DFT results

3C-SiC (space group F-43m), H dopant on a C site, charge state 0, 1 unpaired spin, H displaced from the lattice site by PBEsol (partly with r²SCAN force constants) + T-matrix and Boltzmann transport (remark: the same calculation in r2SCAN missed its lab check; leaves out scattering by the defect's spin or reorientation; may not be converged in the phonon mesh; from a small supercell, whose images affect the defect strongly) -> k_L (300 K, defect conc. 1e17 cm⁻³) 480 W m-1 K-1, κ_lat(300 K) at a defect concentration of 1×10¹⁸ cm⁻³ 459 W m-1 K-1, 300 K lattice thermal conductivity at a defect density of 1E19 cm-3 351 W m-1 K-1, lattice contribution to the thermal conductivity at 300 K with 1 × 10²⁰ defects per cm³ 174 W m-1 K-1